Calculated properties

With r²SCAN+U, we obtain for orthorhombic YMn2AsF4 (space group Pmm2, no. 25) a V/N of 18.0 Å³ per atom.
With GGA-PBE, we obtain for monoclinic K2HfSe3 (space group C2/c, no. 15) a V/N of 33.1 Å³ per atom.
Calculations on orthorhombic CsH2AsO4 with GGA-PBE yield a density ρ of 3.37 g/cm3, an energy above the convex hull of competing phases of -34 meV per atom and an E_coh of 3.97 eV/atom. Experiment gives CsH2AsO4 (I-42d) a density of 3.53 g/cm³ (single crystal).
With r²SCAN+rVV10, we obtain for monoclinic Cu2SnTe3 (space group Cc, no. 9) an enthalpy of formation of -0.15 eV/atom. When Cu2SnTe3 (phase not stated) is measured, the formation enthalpy is -118.7 kJ/mol (298 K, EMF).
With r²SCAN+D4, we obtain for trigonal HfOS (space group P3m1, no. 156) a density ρ of 7.31 g/cm3 and an energy above the convex hull of competing phases of 217 meV per atom.
Calculations on orthorhombic PaTi2O2 (space group Cmmm, no. 65) with r²SCAN yield a density ρ of 9.00 g/cm3, an E_coh of 6.52 eV/atom and a density of states at the Fermi energy of 0.568 per eV per atom.
Calculations on rhombohedral Y2Mn5Co12 (space group R-3m, no. 166) with r²SCAN yield a calculated band-gap energy of 0.00 eV.
With r²SCAN+U, we obtain for cubic perovskite TlMnCl3 (space group Pm-3m, no. 221) a maximum local moment m_max of 4.45 μB, a J_s of 0.00 T and an energy of the lowest non-ferromagnetic order relative to the ferromagnetic state of -43 meV per magnetic atom. Experiment gives TlMnCl3 (phase not stated) an ordered moment of 4.7 μB (for Mn, 4.2 K, neutron diffraction).
With r²SCAN+U, we obtain for rhombohedral Cs2AgCrCl6 (space group R-3m, no. 166) a maximum local moment m_max of 2.82 μB, a J_s of 0.00 T and an energy of the lowest non-ferromagnetic order relative to the ferromagnetic state of -1 meV per magnetic atom.
With r²SCAN+rVV10, we obtain for orthorhombic K5TlS3 (space group Imm2, no. 44) a density ρ of 2.78 g/cm3, an energy above the convex hull of competing phases of 37 meV per atom and an E_coh of 2.90 eV/atom.
Calculations on tetragonal InGaTe5 (space group I-4, no. 82) with r²SCAN yield a V/N of 34.5 Å³ per atom.
Calculations on rhombohedral Cr2Fe3Ge2 (space group R3m, no. 160) with r²SCAN yield a calculated band-gap energy of 0.00 eV.